tetragonal Mo2 Pt1 Ti1 (P42/mmc, No. 131) was studied in MACE-MPA-0 (machine-learned potential), where its elastic constant C44 equals 54.74 GPa, its Poisson's ratio (Hill average) equals 0.363, its longitudinal speed of sound in a polycrystal equals 5.449 km/s, its transverse speed of sound in a polycrystal equals 2.527 km/s and its elastic Debye temperature equals 338.4 K.
Within PET-OMAD-S (machine-learned potential), MgBePH (P3m1) is found to have an elastic constant C44 of 32.07 GPa, a Poisson's ratio (Hill average) of 0.213, a longitudinal speed of sound in a polycrystal of 7.584 km/s, a transverse speed of sound in a polycrystal of 4.581 km/s and an elastic Debye temperature of 663.2 K.
Within PET-MAD-S 1.6 (machine-learned potential), tetragonal Ag1 K5 O2 Po1 (P4/mmm, No. 123) is found to have an elastic constant C44 of 6.94 GPa, a Poisson's ratio (Hill average) of 0.305, a longitudinal speed of sound in a polycrystal of 3.359 km/s, a transverse speed of sound in a polycrystal of 1.779 km/s and an elastic Debye temperature of 190.1 K.
rhombohedral Al4 As2 Ga1 Sb3 (R3m, No. 160) was studied in MACE-MPA-0 (machine-learned potential), where its elastic constant C44 equals 22.88 GPa, its Poisson's ratio (Hill average) equals 0.301, its Vickers hardness (empirical estimate) equals 3.852 GPa, its longitudinal speed of sound in a polycrystal equals 4.617 km/s, its transverse speed of sound in a polycrystal equals 2.461 km/s and its elastic Debye temperature equals 271.8 K.
Within MACE-MPA-0 (machine-learned potential), trigonal B1 In2 N1 Zr4 (P-3m1, No. 164) is found to have an elastic constant C44 of 59.49 GPa, a Poisson's ratio (Hill average) of 0.295, a longitudinal speed of sound in a polycrystal of 5.161 km/s, a transverse speed of sound in a polycrystal of 2.784 km/s and an elastic Debye temperature of 350.8 K.
Within PET-OMat-S (machine-learned potential), trigonal La1 Pt2 Sr1 Zn2 (P-3m1, No. 164) is found to have an elastic constant C44 of 20.03 GPa, a Poisson's ratio (Hill average) of 0.378, a longitudinal speed of sound in a polycrystal of 3.010 km/s, a transverse speed of sound in a polycrystal of 1.334 km/s and an elastic Debye temperature of 156.5 K.
tetragonal As2 Cu1 Ga3 Te2 (P-4m2, No. 115) was studied in PET-OMat-S (machine-learned potential), where its elastic constant C44 equals 39.89 GPa, its Poisson's ratio (Hill average) equals 0.262, its longitudinal speed of sound in a polycrystal equals 4.125 km/s, its transverse speed of sound in a polycrystal equals 2.344 km/s and its elastic Debye temperature equals 262.1 K.
tetragonal Bi2 Mg1 Sn1 (I-42d, No. 122) was studied in PBEsol, where its elastic constant C44 equals 15.15 GPa, its Poisson's ratio (Hill average) equals 0.353, its longitudinal speed of sound in a polycrystal equals 2.765 km/s, its transverse speed of sound in a polycrystal equals 1.319 km/s and its elastic Debye temperature equals 132.2 K.